{"formula": "Nb2PdC", "sg": "#166", "xc": "DFT-r2SCAN", "remark": "without LO-TO splitting", "top optical phonon [cm⁻¹]": 644}
{"formula": "MoCu3", "sg": "#123", "xc": "DFT (LDA)", "density of states within about 0.2 eV of the Fermi level [states/eV per atom]": 0.485, "mean Fermi velocity [10⁵ m/s]": 5.507}